Calculated properties

| Formula | Space group | System | Method | Remark | Result | experimental value |
|---|---|---|---|---|---|---|
| C11b WSi2 | - | - | revTPSS | - | ΔHf -0.50 eV per atom | formation enthalpy = -92.9 kJ/mol (tetragonal) |
| CaSc2Te4(111) slab | P2/m, #10 | - | r2SCAN+rVV10 | - | VBM depth below vacuum 5.11 eV | - |
| Bi6TeO12 | R-3, #148 | - | HSE06+D3 | - | ΔHf -1.18 eV per atom | - |
| CsPt2Bi2 | I4/mmm | - | r2SCAN+rVV10 | - | plasma energy along the a direction 5.31 eV; unscreened plasma frequency along b 5.31 eV; ωp,c 1.15 eV; largest principal value of the plasma frequency tensor 5.31 eV | - |
| BaMn2Si2O7 | C2/c, #15 | - | r2SCAN+U | - | rigidity modulus 33 GPa; modulus of elasticity in tension 85 GPa | - |
| half-Heusler MgCuSb | - | - | r²SCAN | - | degree of current spin polarization (negative when minority-spin dominated) 0.00 %; minimum directional plasma frequency 2.22 eV; largest principal value of the plasma frequency tensor 2.22 eV; ρ0λ 60.4 10⁻¹⁶ Ω m²; best-axis ρλ product 60.4 10⁻¹⁶ Ω m²; ρλ figure of merit along the least favorable axis 60.4 10⁻¹⁶ Ω m² | - |
| Ag2ZnSiTe4 | I-4, #82 | carriers: holes | HSE06 with spin-orbit coupling where it matters, at 300 K | - | m*_DOS,h (HSE06) 0.41 m_0 | - |
| Ca3Zn | Cmcm, #63 | - | r²SCAN | - | magnetic moment 0.04 μB/atom | - |
| Co9S8 | Fm-3m | - | r²SCAN | - | TDDFT absorption depth at 30.4 nm 28.3 nm; TDDFT absorption depth at 58.4 nm 7.3 nm; 30.4 nm reflectivity calculated with time-dependent DFT 0.67 %; 58.4 nm reflectivity calculated with time-dependent DFT 23.0 % | - |
| Co5Os3 | Cmmm, #65 | - | r2SCAN+DMFT at 600 K with a fixed double counting, paramagnetic, with an assumed rate for phonons | with mostly assumed scattering | DMFT-calculated specific electrical resistance at 600 K 26 μΩ-cm; thermoelectric power calculated within DMFT at 600 K 4.2 μV/K | - |
| CsPN2 | C2/c | - | AMSET without the carriers' screening of phonons (r2SCAN's bands fitted to HSE06's, with spin-orbit coupling) | - | μh (AMSET, 600 K) 0.0 cm2/V·s; (S²σ)_max for hole doping (AMSET, T = 600 K) 2.3 μW/(cm K²); AMSET-predicted Seebeck coefficient α at nh = 10¹⁹ cm⁻³ and T = 600 K 566 μV/K; ZT_max (p-type, T = 600 K, κph assumed) 0.13; hole mobility μh at 600 K along the second-highest-mobility axis (AMSET) 0.0 cm2/V·s; intrinsic hole–polar-phonon scattering rate at 600 K 1587.4 per ps | - |
| Zr3Al3C5 | P6_3/mmc, #194 | wavelength: 555, thickness: 200 | GGA-PBEsol | - | absolute reflectance anisotropy between polarizations at 555 nm 10 points | - |